Computed values

We ran harmonic transition-state theory on optB88-vdW//rev-vdW-DF2 on the reaction Ir(cyclo[CCHCHCHCH])* → Ir* + cyclo[CCHCHCHCH]* on Ir(111) (remark: the same calculation in rev-vdW-DF2 missed its lab check on barriers; an adsorbate's ring lies on the surface, and has nearly left its metal) and found that its 200 °C forward rate constant, log10(k/s⁻¹) is 3.9, its 300 °C forward rate constant, log10(k/s⁻¹) is 5.5 and its 400 °C forward rate constant, log10(k/s⁻¹) is 6.7.
We ran rev-vdW-DF2 on Al(CH3CH(CH2)CH3)3Cl adsorbed on Al/Cu-terminated θ-CuAl2(101) and found that its shortest adsorbate-to-substrate Cl–Al bond distance is 2.26 angstrom, its d_max(Al-C) within the adsorbate is 2.01 angstrom, its longest intra-adsorbate C-C bond length is 1.54 angstrom and its r(Al–Cl) within the adsorbate is 2.58 angstrom.
When Fe on Ga's site next to interstitial H in beta-Ga2O3 in C2/m (charge 0, spin 2, on the Ga site with 6 O at a mean 2.00 Å, about C1 symmetry, nucleus: O with 1 H at 0.99 Å, 2 Ga at 1.90 to 2.07 Å and 1 Fe at 2.30 Å, 2.3 Å from the atom with the most spin) is calculated with HSE06, the ¹⁷O Fermi contact term is -10.3 MHz, the ¹⁷O anisotropic HFCC A_aniso (A∥ = A_iso + 2A_aniso) is -1.44 MHz, the electric quadrupole interaction constant eQV_zz/h of O-17 is 5.49 MHz, the asymmetry of the EFG tensor is 0.80, the net spin within the atom's Voronoi cell is 0.025 electrons and the Ns↑ − Ns↓ in the atom's PAW sphere is 0.004 electrons.
When the product adduct in the gas-phase ligand-exchange reaction of AlF₃ with SiH(CH₃)₃ to give AlHF₂ and SiF(CH₃)₃ (singlet) is calculated with ωB97X-D3(BJ), the Si–F separation for the bond created by the reaction is 1.71 angstrom and the bond order (Mayer) of the Si–F bond formed on going from reactants to products is 0.73.